DFT results

Compound	Symmetry	Functional	B_0 [GPa]
Hf3VPd4Sn4	P-43m, cubic	r²SCAN	128